DFT results

CrFe2Pd8 [C2/m], (001) surface, 11.6 Å film; r2SCAN+rVV10 (remark: not the ground state); magnetization M: 1.13 μB/atom
Y2CoMnO6 [P21/c]; GGA-PBEsol; magnetization M: 0.60 μB/atom
AlMn, (100)-oriented slab, about 8 Å thick (on the ordered crystal's own axes); r²SCAN; magnetization M: 1.55 μB/atom
ZnRh₅Fe₄ [P4/mmm], (110) slab, 8.4 Å film; r²SCAN; magnetization M: 1.79 μB/atom
Al₂Co₃Ti [Cmmm], (010) slab, 6.1 Å film; BEEF-vdW; magnetization M: 0.00 μB/atom
half-Heusler NiErSb, (110) slab, 4.4 Å film; GGA-PBEsol; magnetization M: 0.88 μB/atom
IrMn₂Si [F-43m], (110) slab, 4.1 Å film; r²SCAN; magnetization M: 2.08 μB/atom
AuMoV₂, (100)-oriented slab, about 9 Å thick (on the ordered crystal's own axes), with Ag for the outermost Au; r²SCAN (remark: doubtful); magnetization M: 0.35 μB/atom
V₂CuF₁₂ [P-1], freestanding sheet, 1 layer; DFT-LDA; magnetization M: 0.07 μB/atom
Al₂FeSc [P4/mmm], (110) slab, 6.2 Å film; GGA-PBEsol; magnetization M: 0.43 μB/atom
Ni₃Co₄ [Immm], (110) slab, 6.0 Å film; GGA-PBEsol; magnetization M: 1.28 μB/atom
Ni₆Pt₄YLa [Immm]; HSE (remark: doubtful: the run may have ended in a false, metastable or unconverged electronic or spin state); magnetization M: 0.39 μB/atom
NiCoLa₂O₆ [R-3], (11-20) slab, 10.9 Å film; vdW-DF-cx; magnetization M: 0.28 μB/atom
Mn3Sn [P63/mmc]; r²SCAN; magnetization M: 2.82 μB/atom
SnFe₃Ge, (10-11)-oriented slab, about 8 Å thick (on the ordered crystal's own axes), with Co for the outermost Fe; HSE; magnetization M: 1.51 μB/atom
Zn₃Au₄Fe [P4/mmm]; GGA-PBEsol; magnetization M: 0.36 μB/atom
RhNiF₆ [R-3]; DFT-LDA; magnetization M: 0.15 μB/atom
VBaAs₂O₈ [C2/m], (100) slab, 8.2 Å film; GGA-PBEsol; magnetization M: 0.08 μB/atom
CoRuMnSi [F-43m], (110) slab, 4.0 Å film; r²SCAN; magnetization M: 1.20 μB/atom
TiSmGe [I4/mmm], (100) slab, 6.0 Å film; GGA-PBEsol; magnetization M: 2.25 μB/atom
Cu₆FeMnSc₈ [Fmmm]; GGA-PBEsol; magnetization M: 0.03 μB/atom
InAu₂Ho [Fm-3m]; GGA-PBEsol; magnetization M: 0.89 μB/atom
Ta3VPt8Ni4 [I222]; r2SCAN+rVV10; magnetization M: 0.07 μB/atom
B1 TmSb; r²SCAN; magnetization M: 0.85 μB/atom
Ni₄CoFe [Pmm2], (110) slab, 4.0 Å film; r2SCAN+rVV10; magnetization M: 1.36 μB/atom
GaNiPtRh [F-43m], (110) slab, 4.2 Å film; GGA-PBEsol; magnetization M: 0.29 μB/atom
CmAs [Fm-3m], (001) slab, 11.6 Å film; HSE; magnetization M: 3.50 μB/atom
CuAg₃Co₂ [P3m1], (11-20) slab, 4.0 Å film; r²SCAN; magnetization M: 0.67 μB/atom
CoSb₂F₁₂ [P-1]; GAM; magnetization M: 0.20 μB/atom
Re₂NiO₈ [P-3m1]; HISS; magnetization M: 0.18 μB/atom
SbVS₄ [C2/m], freestanding sheet, 1 layer; rVV10; magnetization M: 0.00 μB/atom
USeTe [Pnma]; vdW-DF2; magnetization M: 0.67 μB/atom [measured: saturation moment per atom = 0.3 μB (PbCl2 type)]